Formula & Symmetry & Case & Theory & Remark & Result \\
\hline
(10$\bar{1}$0)-oriented hexagonal FeGe surface & - & 15.6 Å thick layer & GGA-PBEsol & - & net magnetization 0.71 μB per atom \\
(110)-oriented CoTi surface & Pm$\bar{3}$m, no. 221 & 16.6 Å thick layer & GGA-PBEsol & - & spin polarisation in the vicinity of the Fermi level 9.45 % \\
SnSiGe$_{4}$N$_{8}$ & C2/m, no. 12 & - & DFT-LDA & - & average volume per atom 9.9 Å³ per atom \\
MoN & - & (11$\bar{2}$0) surface slab, thickness ~9 Å, W replacing the outermost Mo atoms & r2SCAN meta-GGA & - & theoretical electronic band gap 0.00 eV \\
CsBi$_{2}$ & Fd$\bar{3}$m, no. 227 & $\mathrm{Sb_{Bi}}$ center, dopant: Sb, 25% & WC & doubtful & density of states N(E) averaged over approximately E$_{F}$ ± 0.4 eV 0.586 states/eV per atom \\
MgHgS2 & R3m & neutral S vacancy (next to 3 Hg and 1 Mg), 28-atom cell & GGA-PBE & - & average outward relaxation of the first-neighbor shell around the defect -0.317 angstrom; greatest distance moved by any host atom 0.633 angstrom \\
SnSiGe$_{2}$ & R3m, no. 160 & $\mathrm{Ga_{Si}}$ center, on 1 of 7 sublattice sites & optB88-vdW & - & energy of substitution -0.32 eV \\
(11$\bar{2}$0)-oriented ZrTiGe$_{2}$ surface & R$\bar{3}$m, no. 166 & 3.8 Å thick layer & GGA-PBE & - & work function φ 4.31 eV \\
GaAl$_{3}$ & - & (100) surface slab, around 13 Å thick, {211} surface in the parent cubic setting, substitutional In on the outermost Ga sites & GGA-PBE & - & work function φ 3.93 eV \\
Ru$_{5}$Ir & R32, no. 155 & $\mathrm{V_{Ir}}^{0}$ center, 24-atom supercell & rSCAN & - & density of states N(E) averaged over approximately E$_{F}$ ± 0.4 eV 0.904 states/eV per atom \\
WRe3B8 & Cm & neutral B vacancy (site 4 of 4), 24-atom cell, from the pure elements & optB88-vdW & doubtful: it includes the strain energy of another functional's geometry & formation energy 2.97 eV \\
(100)-oriented Pt$_{2}$GaSb surface & Pmn2$_{1}$, no. 31 & 5.7 Å thick layer & GGA-PBEsol & - & density of states N(E) averaged over approximately E$_{F}$ ± 0.2 eV 0.564 states/eV per atom \\
HgZnO2 & R3m & N substituting for O (4-fold site), 12.5% N & GGA-PBE & - & theoretical electronic gap between occupied and empty levels 0.000 eV \\
(100)-oriented HfTiGe$_{2}$Si$_{2}$ surface & C2, no. 5 & 4.4 Å thick layer & GGA-PBE & - & density of states N(E) averaged over approximately E$_{F}$ ± 0.2 eV 0.663 states/eV per atom \\
(10$\bar{1}$0)-oriented NiAs-type CrTe surface & - & 14.0 Å thick layer & r2SCAN meta-GGA & - & density of states N(E) averaged over approximately E$_{F}$ ± 0.2 eV 0.332 states/eV per atom; spin polarisation in the vicinity of the Fermi level 83.59 %; largest local spin magnetic moment μ$_{spin}$ 3.935 μ_B \\
Pb2ZrTiO6 & Amm2 & (010) surface, 16.1 Å film & GGA-PBE & - & EA 2.86 eV \\